(001)-oriented Mg4NbV4P15O48 surface (space group P1) by r2SCAN+U → surface formation energy 0.90 J m⁻²
(01-14)-oriented Ga23Si2As12P11 surface (space group P3m1) by DFT (r2SCAN) (remark: may be polar) → surface formation energy 0.84 J m⁻²
MgNi4Ge2 (magnesium nickel germanide) (space group I4/mcm) by a learned potential, on a structure that the potential relaxed and DFT didn't → mean atomic volume of the structure optimised with a machine-learned potential and not with DFT 13.34 Å³/atom, MLIP formation energy (MLIP-relaxed structure, no DFT relaxation) -0.312 eV atom⁻¹, MLIP energy above competing phases (MLIP-relaxed structure, no DFT relaxation) 77 meV/atom
(123)-oriented intermetallic Ta6Mo5Pt surface (space group Immm) by DFT (r2SCAN) → workfunction 4.63 eV
CsPa3O2N4 (space group P-3m1) by r2SCAN+rVV10 → density 9.47 g/cm3, cohesive energy of the solid 6.98 eV atom⁻¹
intermetallic MoIrPt2 (space group C2/m) by DFT (r2SCAN) → ΔE vs. competing phases 62 meV/atom, DOS at the Fermi level 0.62 per eV per atom
intermetallic Zr2PdPt6Au (space group C2/m) by DFT-PBEsol → volume 15.9 Å³/atom
Ta3Be2Si (space group Cmcm), (130) surface by DFT (r2SCAN) → surface formation energy 3.16 J m⁻²